Crystal; Space group; Functional; Remark; ΔEf [eV per atom]; lab value
GaCu8; I4/mmm; DFT (r2SCAN); -; -0.05; -
Au2ThAg2Se4; C2/m; hybrid DFT (HSE06); doubtful: it includes the strain energy of another functional's geometry; -0.63; -
SnGeN2; I-42d; hybrid DFT (HSE06); -; 0.45; -
La2Se3; P2_1/m; PET-OMAD-S (machine-learned potential); -; -1.82; La2Se3 (cubic, I-43d): formation enthalpy = -933 kJ/mol (298 K)